Computed values

DFT (r2SCAN) run on N at a regular Si–Si bond near the interface of SiO2 on Si0.5Ge0.5(001) held at the Si lattice constant by strain, at a depth of 1.6 Å in the Si0.5Ge0.5 from interface 1 (remark: one site in one model; the defect moves or rebonds away from this site; not checked against measurements) finished: passivation reaction energy (negative if exothermic) exchanging atoms with N2 molecules (Fermi level at mid-gap of Si0.5Ge0.5) = -1.39 eV, passivation reaction energy (negative if exothermic) from NH3, releasing 3/2 H2 (Fermi level at mid-gap of Si0.5Ge0.5) = -0.40 eV
DFT (r2SCAN) run on an O vacancy with added N near the interface of amorphous Al2O3 on β-Ga2O3(-201), 1.1 Å into the amorphous Al2O3 from interface 1 (remark: one site in one model; a lower structure may be missing; not checked against measurements) finished: passivation reaction energy (negative if exothermic) exchanging atoms with N2 molecules (Fermi level at mid-gap of β-Ga2O3) = 0.37 eV, passivation reaction energy (negative if exothermic) from NH3, releasing 3/2 H2 (Fermi level at mid-gap of β-Ga2O3) = 1.36 eV
HISS run on N at an O vacancy near the interface of SiO2 with Si-strained Si0.75Ge0.25(001), at a depth of 0.3 Å in the Si0.75Ge0.25 from interface 1 (remark: one site in one model; not checked against measurements) finished: passivation reaction energy (negative if exothermic) exchanging atoms with N2 molecules (Fermi level at mid-gap of Si0.75Ge0.25) = -1.14 eV, passivation reaction energy (negative if exothermic) from NH3, releasing 3/2 H2 (Fermi level at mid-gap of Si0.75Ge0.25) = 0.09 eV
DFT (r2SCAN) run on V_As+N near the interface of Al2O3 and As-terminated In0.5Ga0.5As(001), interface 1 (Al2O3 on the upper As-terminated In0.5Ga0.5As(001) face), 1.1 Å into the In0.5Ga0.5As (remark: one site in one model; not checked against measurements) finished: passivation reaction energy (negative if exothermic) exchanging atoms with N2 molecules (Fermi level at mid-gap of In0.5Ga0.5As) = -0.47 eV, passivation reaction energy (negative if exothermic) from NH3, releasing 3/2 H2 (Fermi level at mid-gap of In0.5Ga0.5As) = 0.52 eV
hybrid DFT (HSE06) run on V_O + N near the interface of a-HfO2 on a-Al2O3, a-Al2O3 side of interface 1, d = 0.1 Å (remark: one site in one model; the defect moves or rebonds away from this site; a lower structure may be missing; includes a wider rearrangement of the stack; not checked against measurements) finished: passivation reaction energy (negative if exothermic) exchanging atoms with N2 molecules (Fermi level at mid-gap of amorphous HfO2) = 2.01 eV, passivation reaction energy (negative if exothermic) from NH3, releasing 3/2 H2 (Fermi level at mid-gap of amorphous HfO2) = 3.12 eV